| Compound | Space group | Method | Intensity reflection coefficient at 450 nm [%] | Intensity reflection coefficient at 550 nm [%] | Intensity reflection coefficient at 633 nm [%] | Intensity reflection coefficient at 650 nm [%] |
|---|---|---|---|---|---|---|
| AuAgCuPd | P4mm | r2SCAN | 55 | 63 | 68 | 68 |
| CrAl | P4/nmm | r2SCAN | 54 | 52 | 52 | 54 |
| In3MgY3Te8 | R-3m | r2SCAN+rVV10 | 38 | 34 | 32 | 31 |
| GaSrBaGe | Amm2 | r2SCAN | 40 | 42 | 42 | 42 |
| Ga8Zn3Sr3 | C2/m | r2SCAN | 60 | 64 | 67 | 67 |
| Y3Au3Ga8 | C2/m | r2SCAN | 58 | 60 | 59 | 60 |
| NaCl-type YSe | - | r2SCAN | 21 | 61 | 78 | 80 |
| GaRh2Li | Fm-3m | r2SCAN | 47 | 42 | 56 | 60 |
| NdB4 | P4/mbm | r2SCAN | 33 | 31 | 40 | 41 |
| AgSrTe2S4 | I-42m | r2SCAN | 38 | 46 | 48 | 49 |
| Y3MgPt8 | R3m | r2SCAN | 60 | 60 | 52 | 50 |
| ZnAuHf2 | P4/mmm | r2SCAN | 41 | 45 | 51 | 52 |
| Ag2Pd5Ta | I4/mmm | r2SCAN | 63 | 64 | 62 | 62 |
| Y3Rh3Zn | Cmcm | r2SCAN | 49 | 49 | 55 | 56 |
| NiSr2Si3 | Pmm2 | r2SCAN | 42 | 36 | 40 | 42 |
| InPdMg | Pnma | r2SCAN | 59 | 61 | 62 | 64 |
| Ca3NiGa3Ge2 | P-62m | r2SCAN | 51 | 60 | 56 | 54 |
| Sn3CuSr2 | Fmmm | r2SCAN | 45 | 50 | 48 | 48 |
| La5Se7 | C2/m | r2SCAN+rVV10 | 26 | 22 | 20 | 20 |
| Fe2Nb | Fd-3m | r2SCAN | 57 | 58 | 61 | 61 |
| AuBaSb3 | P21/m | r2SCAN+rVV10 | 54 | 53 | 55 | 56 |
| Pd3Ca2As | R-3m | r2SCAN | 54 | 56 | 54 | 55 |
| Mn4Ti5 | P-3m1 | r2SCAN | 47 | 45 | 47 | 47 |
| ordered Hf0.5Zr2.5In | Pbam | r2SCAN | 53 | 56 | 58 | 57 |
| Ga2PdZr | P4/mmm | r2SCAN | 46 | 47 | 52 | 52 |
| Ni2NbTiSi4 | P4mm | r2SCAN | 49 | 52 | 49 | 49 |
| Ag3FeTi8 | P4/mmm | r2SCAN | 58 | 60 | 61 | 61 |
| Ga2AuCuHf2 | P3m1 | r2SCAN | 47 | 51 | 53 | 54 |
| ThAsS | P4/nmm | r2SCAN | 30 | 30 | 42 | 45 |
| Sr2Pd5P2 | P4/mmm | r2SCAN | 51 | 53 | 56 | 56 |
| Ni2Y5Te | I4/mcm | r2SCAN | 49 | 50 | 48 | 50 |
| Zn4CuLa2Ge3 | P-4m2 | r2SCAN | 52 | 54 | 54 | 54 |